* CoAg6 (R-3m, #166): MACE-MPA-0 (machine-learned potential) (remark: without LO-TO splitting) ω_max(Γ) 180 cm⁻¹
* Ni2Au3CuSn6 (P-31m, #162), ε_biax = -0.5% in the (0001) plane: DFT-r2SCAN calculated bandgap 0.00 eV
* Pt6AgAu (P4/mmm, #123), biaxially strained by +3% in the (001) plane, cell otherwise fixed: DFT-r2SCAN mean density of states in a window of roughly ±0.2 eV centred on E_F 0.943 states/eV per atom, average in-plane stress (σ_xx + σ_yy)/2 (tensile > 0) 12.12 GPa
* BaV3O8 (C2/m, #12): PET-OMat-S (machine-learned potential) V/N 16.0 A^3/atom
* MgSc2SnN4 (Pmm2, #25): TM m_e* 0.18 mₑ
* Ba4Pd (Pm-3m, #221): MACE-MPA-0 (machine-learned potential) V/N 54.1 A^3/atom
* C5H7N11O6 (P-1, #2), pressure: 1 GPa: HSE06+D3(BJ) (remark: doubtful: the cell isn't fully relaxed) calculated minimum direct band gap 3.145 eV
* MnFe2Pb3 (Cmmm, #65): DFT-PBEsol net magnetization 1.40 μ_B/atom
* Co8Ni (I4/mmm, #139): DFT-PBEsol formation energy per atom 0.02 eV/atom
* LaIrCu (Imma, #74): DFT-r2SCAN mean density of states in a window of roughly ±0.2 eV centred on E_F 0.461 states/eV per atom
* TiNi4Au (F-43m, #216), pressure: 7.5 GPa: DFT-r2SCAN V/N 11.8 A^3/atom
* CaMgCo4 (F-43m, #216), +1.5% [001] uniaxial strain, lateral dimensions fixed: DFT-PBEsol net magnetization 0.93 μ_B/atom